Computed values

rev-vdW-DF2 gives Se2Cl2 (solid) (4 formula units per primitive cell of the P21/c molecular crystal) (remark: this method missed its lab check on differences between like compounds; probably too high, as the crystal has no thermal expansion or disorder; the crystal's bond lengths may be wrong, to judge by measurements) a molar sublimation entropy Δ_subS_m(298 K, 1 bar) of 182 J/(mol K).